Si: silicon with 2 B and 1 N added, and 2 Si removed, in charge state −1, structure bc0c53 | PBEsol | E − E_start -1.64 eV